DFT results

In the lab, N4Sn3 (γ, spinel, Fd-3m) shows a shear modulus of 64 GPa (nanoindentation). PBE predicts that N4Sn3 (P31c) has an arithmetic mean of the Voigt and Reuss shear moduli of 44.20 GPa, a modulus of elasticity (Hill average) of 117.0 GPa, an elastic tensor component C11 of 171.5 GPa, an elastic tensor component C12 of 83.00 GPa and an elastic tensor component C13 of 76.69 GPa.
PBE gives InAlO3 (R32) an arithmetic mean of the Voigt and Reuss shear moduli of 83.67 GPa, a modulus of elasticity (Hill average) of 218.3 GPa, an elastic tensor component C11 of 330.0 GPa, an elastic tensor component C12 of 157.4 GPa and an elastic tensor component C13 of 108.2 GPa.
PET-MAD-S 1.6 (machine-learned potential) predicts that GePdY (F-43m) has an arithmetic mean of the Voigt and Reuss shear moduli of 30.55 GPa, a modulus of elasticity (Hill average) of 82.53 GPa, an elastic tensor component C11 of 139.5 GPa, an elastic tensor component C12 of 68.33 GPa, an elastic tensor component C44 of 27.59 GPa and a Poisson's ratio (Voigt–Reuss–Hill average) of 0.351.
PET-MAD-S 1.6 (machine-learned potential) gives NbWMo2 (Fm-3m) an arithmetic mean of the Voigt and Reuss shear moduli of 95.91 GPa, a modulus of elasticity (Hill average) of 244.7 GPa, an elastic tensor component C11 of 318.3 GPa, an elastic tensor component C12 of 113.5 GPa, an elastic tensor component C44 of 91.81 GPa and a Poisson's ratio (Voigt–Reuss–Hill average) of 0.276.